## Ti2V3Si4 (#14), (010) facet, 6.4 Å thin film
DFT-LDA results
remark: doubtful: it includes the strain energy of another functional's geometry
surface formation energy: 2.91 J/m2

## Sc3CoAg2 (Cmmm), (010) surface, 6.8 Å film
r²SCAN results
surface formation energy: 1.39 J/m2

## La4InGa2 (#166), (10-11) facet, 4.5 Å thin film
PET-OMat-S (machine-learned potential) results
surface formation energy: 0.68 J/m2

## Ta2RuNiSi2 (#160), (11-20) facet, 6.1 Å thin film
HSE results
remark: doubtful: it includes the strain energy of another functional's geometry
surface formation energy: 2.71 J/m2

## NaCdAs (#216), (110) facet, 18.4 Å thin film
GGA-PBEsol results
surface formation energy: 0.39 J/m2

## Zr3Fe2Cu (#123), (110) facet, 6.6 Å thin film
r²SCAN results
surface formation energy: 1.93 J/m2

## Nb2Ru3In (P4/mmm), (110) surface, 6.7 Å film
HSE results
remark: doubtful: it includes the strain energy of another functional's geometry
surface formation energy: 1.98 J/m2

## NbRhAl2 (#123), (110) facet, 10.4 Å thin film
r²SCAN results
surface formation energy: 2.05 J/m2

## Au2Sn3 (#194), (0001) facet, 13.1 Å thin film
HSE results
remark: doubtful: it includes the strain energy of another functional's geometry
surface formation energy: 0.57 J/m2

## C54 TiGe2 (#70), (001) facet, 4.4 Å thin film
WC results
remark: doubtful: it includes the strain energy of another functional's geometry
surface formation energy: 1.54 J/m2

## Bi2O2Se (C2/c), (100) surface, 4.1 Å film
r²SCAN results
surface formation energy: 0.21 J/m2

## InAl3As2Sb2 (R3m), (11-20) surface, 6.4 Å film
r²SCAN+D3(BJ)-ATM results
surface formation energy: 0.77 J/m2

## SrMgPt2Sn (#119), (100) facet, 8.7 Å thin film
HSE results
remark: doubtful: it includes the strain energy of another functional's geometry
surface formation energy: 0.98 J/m2

## Li2CaGe (#225), (110) facet, 9.3 Å thin film
HSE12s+SOC results
remark: doubtful: it includes the strain energy of another functional's geometry
surface formation energy: 0.70 J/m2

## RbNiInCl6 (#149), (11-20) facet, 6.3 Å thin film
GGA-PBEsol results
surface formation energy: 0.18 J/m2

## CuBiSF2 (Cmcm), (110) surface, 3.7 Å film
AM05 results
remark: doubtful: it includes the strain energy of another functional's geometry
surface formation energy: 0.24 J/m2

## RbCuCl3 (I4/mmm), (100) surface, 13.6 Å film
r²SCAN+SOC results
remark: doubtful: it includes the strain energy of another functional's geometry
surface formation energy: 0.20 J/m2

## Sc2Cu2In (P4/mbm), (100) surface, 7.1 Å film
r²SCAN+D3(BJ)+SOC results
surface formation energy: 1.90 J/m2

## ullmannite (NiSbS), (001) facet, 11.7 Å thin film
DFT-LDA results
remark: doubtful: it includes the strain energy of another functional's geometry
surface formation energy: 0.79 J/m2

## BaSrZnAl (#160), (11-20) facet, 6.7 Å thin film
r²SCAN results
surface formation energy: 0.59 J/m2

## Ti3Ag (#129), (100) facet, 5.7 Å thin film
HSE results
remark: doubtful: it includes the strain energy of another functional's geometry
surface formation energy: 1.80 J/m2

## Cr3Fe (#166), (0001) facet, 4.0 Å thin film
MACE-MPA-0 (machine-learned potential) results
surface formation energy: 3.02 J/m2

## ordered In0.8Ga0.2Te (#71), (010) facet, 12.3 Å thin film
r²SCAN results
surface formation energy: 0.17 J/m2

## BaPb3 (#166), (0001) facet, 5.7 Å thin film
rev-vdW-DF2 results
remark: doubtful: it includes the strain energy of another functional's geometry
surface formation energy: 0.46 J/m2